A Si self-interstitial (Si$_{i}$) in sillimanite (Al$_{2}$SiO$_{5}$) was studied in DD-RSH-CAM, where its transition level above valence band (-3/-4) equals 8.68 eV and its transition level below conduction band (-3/-4) equals 0.87 eV.
Within r²SCAN, a (001)-oriented surface of CuCaP$_{2}$O$_{7}$ (P2$_{1}$/c, monoclinic) (terminated by O over Ca, from the bulk band edges) is found to have an ionization energy of 6.77 eV.
Within r²SCAN, a (011)-oriented surface of MnP-type PdSi (Pnma, orthorhombic) (terminated by Si over Pd) is found to have a surface energy of 1.18 J/m2.
InSiTe$_{3}$ (C2/m, monoclinic) was studied in r²SCAN+rVV10 with HSE06 band edges, where its p type limit above valence band equals 0.00 eV and its n type limit below conduction band equals -0.35 eV.